Compound & Symmetry & Case & experiment & Functional & Result \\
\hline
beryllium nickel oxide (BeNiO$_{2}$) & #131 & - & - & DFT-r2SCAN & bulk modulus 221 GPa \\
calcium niobium oxide (Ca$_{2}$Nb$_{2}$O$_{7}$) & #33 & - & - & DFT-r2SCAN & lowest eigenvalue of the piezoelectric strain tensor d$_{3jk}$ (field along polar axis 3) -10.0 pC/N; maximum thickness-shear electromechanical coupling coefficient k² 29.3 %; max. clamped-film piezoelectric constant e31,f 6.63 C/m2; maximum piezoelectric energy-harvesting FOM (e$_{31}$,f)²/(ε_0ε_r) 41.9 GPa \\
silver magnesium fluoride (AgMgF$_{5}$) & #2 & - & - & DFT-HSE06 & calculated bandgap energy 3.14 eV \\
lithium zirconium nitride (Li$_{2}$Zr$_{2}$N$_{3}$) & #166 & - & - & r2SCAN+rVV10 & V/N 10.6 Å³ per atom \\
PF$_{3}$ & #186 & - & - & HSE06+D3 & net magnetic moment μ 0.00 Bohr magnetons per atom \\
magnesium vanadium oxide (Mg$_{2}$VO$_{3}$) & #164 & temperature: 300, mass of: V, mass: 58.7 & - & Boltzmann equation in r2SCAN, with V's mass set to 58.7 & average phonon linewidth-to-frequency ratio at room temperature from the r2SCAN Boltzmann transport equation with the mass of one element modified 0.70 %; relative coherence contribution to the lattice thermal conductivity at room temperature (BTE, r2SCAN, one element's mass changed) 1.02 %; r2SCAN BTE 4ph share of heat-carrying phonon scattering at room temperature with mass substitution on one element 9.8 %; Λ$_{50}$ at room temperature (phonon BTE, r2SCAN, mass of one element changed) 30.7 nm \\
tantalum nickel germanide (TaNiGe) & #62 & - & - & DFT-r2SCAN & direction-averaged CLTE at room temperature (full QHA with r2SCAN) 8.8 ppm/K; fraction of the positive contribution to thermal expansion canceled by modes with negative Grüneisen parameters at room temperature (r2SCAN) 0.00 %; absolute deviation from 8 × 10⁻⁶/K of the average CLTE between 300 and 1000 K, calculated with r²SCAN 1 ppm/K \\
tetragonal SnO & - & - & smallest direct gap 2.27 eV, density 6.446 g/cm³ (tetragonal, 273 K) & r2SCANh & calculated direct band gap 2.86 eV; theoretical density 6.27 g/cm3 \\